DFT results

| Crystal | Space group | Case | Functional | Result |
|---|---|---|---|---|
| RbNaTa$_{2}$O$_{6}$ | P4/mmm, tetragonal | fixed KNaTa$_{2}$O$_{6}$ cell | SevenNet-l3i5+D3(BJ) (machine-learned potential) | Hill shear modulus 108.2 GPa; Hill-averaged Young's modulus 275.8 GPa; c$_{11}$ 443.7 GPa; c$_{12}$ 86.42 GPa; c$_{13}$ 79.16 GPa; c$_{33}$ 455.5 GPa |
| InAsO$_{4}$ (indium arsenate) | Cmmm, orthorhombic | - | PBEsol0 | theoretical E$_{gap}$ 2.59 eV |
| NbNi | P$\bar{6}$m2, hexagonal | - | SevenNet-0 (machine-learned potential) | lowest ω$_{opt}$(Γ) (< 0 if imaginary) 114.8 cm⁻¹ |
| orthorhombic CsRbPdIBr5 | Imm2, #44 | - | r2SCAN | volume 34.8 Å3/atom |